the gas-phase dissociation PtCl2(CO)2⁻ → PtCl(CO)2 + Cl⁻ by ωB97M-V//ωB97X-D3(BJ) (remark: not checked against measurements) => dissociation energy D_0 1.52 eV
gas-phase elimination of an atomic chlorine anion from NiCl2(AsH3)⁻ to leave NiCl(AsH3) by ωB97M-V//ωB97X-D3(BJ) (remark: not checked against measurements) => dissociation energy D_0 1.90 eV